| Formula | Case | Functional | Remark | Segregation energy from substitutional solution in the MoSi2 bulk (negative when the solute is bound) [eV] |
|---|---|---|---|---|
| B_Si substitution at the coincidence-site-lattice interface between tetragonal MoSi2(110) and bcc Ta(110) | substituted for Si at a distance of 0.2 Å from the interface, solute areal density 1/(1.06 nm²), lattice-matched with 3:7 surface cells at a relative rotation of 24.7°, Ta lattice strained 1.4% and -3.1% | r2SCAN | not checked against measurements; an idealized interface, with no sites tried inside the Ta; the solute relaxes over 1 Å off that site | -0.22 |